Calculated properties

GGA-PBEsol run on Ir₂PdGa₃ (1 1 0) [P4/mmm, No. 123], 6.2 Å thick finished: calculated band gap Eg = 0.00 eV
HSE run on Mg₂InBi (1 0 0) [Pmmn, No. 59], 10.5 Å thick (remark: doubtful: it includes the strain energy of another functional's geometry) finished: surface energy γ = 0.30 J/m^2
GGA-PBEsol run on Ca₂Pd₂Bi (0 1 0) [C2/c, No. 15], 5.6 Å thick finished: surface energy γ = 0.82 J/m^2
r²SCAN+SOC run on CdSiN₂ (0 1 0) [Pna2₁, No. 33], 13.3 Å thick finished: calculated band gap Eg = 1.83 eV
r²SCAN+D3(BJ) run on Zr₂TaGe₂ [P4/mbm, No. 127], neutral vacant Zr site, 40 atoms per supercell, pure elements as reference finished: formation energy = 4.41 eV
r²SCAN+D3(BJ)-ATM run on kesterite-type Cu₂ZnSnS₄, substitutional Au impurity at the Sn site, 1 in every 4 substituted (remark: doubtful) finished: substitution energy E_sub = 2.13 eV
MACE-MPA-0 (machine-learned potential) run on HoCuS₂ (1 0 0) [Pnma, No. 62], 6.7 Å thick (remark: not the ground state) finished: surface energy γ = 0.50 J/m^2
vdW-DF-cx run on Ti₄NbNi₃Ge₄ [Pm, No. 6] finished: N(E) within ~0.4 eV of EF = 0.724 states/eV per atom
GGA-PBEsol run on fergusonite SmNbO₄ finished: separation of the closest pair of atoms = 1.855 Å
HSE run on Ba₃Pd₄Au₄ [I4̄2m, No. 121], neutral N interstitial defect, 33 atoms per supercell, pure elements as reference (remark: doubtful: it includes the strain energy of another functional's geometry) finished: formation energy = 1.93 eV
r²SCAN run on TiTaPt₂Al₄ [Pmm2, No. 25] finished: N(E) within ~0.4 eV of EF = 0.586 states/eV per atom
PBEsol+DMFT run on MnFe2Ni [R-3m], (11-20) surface, 4.9 Å film finished: largest screened d-shell local moment in the paramagnetic phase = 3.182 μB, maximum short-time (τ = 0) d-shell moment = 3.458 μB
GAM run on Pd₂Ag₇ (101̄0) [P3̄1m, No. 162], 4.3 Å thick (remark: doubtful) finished: N(E) within ~0.2 eV of EF = 0.267 states/eV per atom
r²SCAN+rVV10 run on MoAl₅ [P6₃22, No. 182], substitutional Mn impurity at the Mo site, dopant: Mn, 25% finished: N(E) within ~0.4 eV of EF = 0.217 states/eV per atom
GGA-PBEsol run on SrTeSe [Cc] finished: enthalpy of mixing ΔH_mix from the C2/c end members SrSe₂ and SrTe₂ = 19.62 meV/atom
SCAN run on Mg₂Zn₄S₅Te [Cm, No. 8] (remark: doubtful: it includes the strain energy of another functional's geometry) finished: formation energy = -1.07 eV/atom